Calculated properties

[r²SCAN] N15Zr14 (P-3m1, trigonal): net magnetic moment = 0.00 μB per atom
[HSE] As3BO6 (P2_1, monoclinic): net magnetic moment = 0.00 μB per atom
[r2SCANh] O11Ta2Te2 (C2/c, monoclinic): net magnetic moment = 0.00 μB per atom
[r²SCAN] Zr3NiPt2In2Sb (Imm2): net magnetic moment = 0.00 μB per atom
[HSE] Cs2F4GaH2N (P2_1, monoclinic): net magnetic moment = 0.00 μB per atom
[r²SCAN] Au2CuHf2 (I4/mmm, tetragonal): net magnetic moment = 0.00 μB per atom
[r²SCAN] Rh3Y (P6_3/mmc, hexagonal): net magnetic moment = 0.00 μB per atom
[r2SCAN+rVV10] NaScTe2 (R-3m): net magnetic moment = 0.00 μB per atom
[r2SCAN+U] CrTaO4 (Cmmm): net magnetic moment = 0.00 μB per atom
[r2SCAN+rVV10] BiCaLi7 (P3m1, trigonal): net magnetic moment = 0.00 μB per atom
[r²SCAN] Hf4KN9Ta2 (C2/m, monoclinic): net magnetic moment = 0.00 μB per atom
[r²SCAN] CoFe6Mn (R-3m, rhombohedral): net magnetic moment = 2.68 μB per atom
[r²SCAN] CuSe2Ta8 (P-4m2, tetragonal): net magnetic moment = 0.00 μB per atom
[r2SCAN+U] CuMg8Mn7O24 (P-1): net magnetic moment = 0.38 μB per atom
[r2SCAN+rVV10] AuO2 (P42/mnm): net magnetic moment = 0.00 μB per atom
[r²SCAN] Ba3ClF12ISr4 (P-6, hexagonal): net magnetic moment = 0.00 μB per atom